First-principles data

r2SCAN-D4/SMD//B3LYP-D4 run on aqueous cleavage of the Si-Si bond of SiH-Si across the dimer of a nine-atom cage cut from Si(100) and capped with H (a cluster model of silicon) by water, direct reaction in pure water with 3 more waters included explicitly, no intermediate adduct (remark: this method missed its lab check) finished: Gibbs free energy of the reactant complex relative to the separated reactants at 25 °C = 21.8 kJ/mol, G_TS1 − ΣG(isolated reactants) at 25 °C (forming Si–O and breaking Si–Si with H transfer) = 91.8 kJ/mol, ΔG(separated reactants → intermediate) at 25 °C, with the bond cleaved and a new substituent on the central atom = 82.0 kJ/mol, ΔG(TS2, 2 H transfers) vs. separated reactants at 25 °C = 72.6 kJ/mol, G_rel of the product complex (25 °C, reference: infinitely separated reactants) = -30.3 kJ/mol
ωB97M-V/SMD//B3LYP-D4 run on oxidative attack of H2O2 together with NH3 on the Si–Si bond of the silicon model cluster Si(SiH3)F2-SiH3 in water, 1 mol dm⁻³ preassociated etchant, 3 further water molecules treated explicitly, oxidation in more than one elementary step (remark: this method missed its lab check) finished: Gibbs free energy of the reactant complex relative to the separated reactants at 25 °C = 19.9 kJ/mol, first transition-state free energy with respect to infinitely separated reactants (silicon–oxygen bond formation and hydrogen transfer, 25 °C) = 21.6 kJ/mol, G_rel of the intermediate (adduct, 25 °C, separated reactants as reference) = -11.9 kJ/mol, ΔG(isolated reactants → TS2) at 25 °C (Si-O forms while Si-Si and O-O break in TS2) = 21.7 kJ/mol, G_rel of the product complex (25 °C, reference: infinitely separated reactants) = -565.2 kJ/mol